Computed values

Formula  Space group  System  Functional  Remark  Net magnetic moment [μB per atom]
CoNi3  P-6m2  (11-20) face, 4.9 Å film  HSEsol  doubtful: the cells may be in different spin or electronic states, so their differences needn't come from the stated change  1.1